Calculated properties

We ran WC on titanium niobium molybdenum nitride (Ti₂NbMoN₂) [P4mm, #99] (remark: doubtful: it includes the strain energy of another functional's geometry) and found that its mixing enthalpy with respect to P4/nmm TiMoN and P4/nmm TiNbN is 36.76 meV atom⁻¹.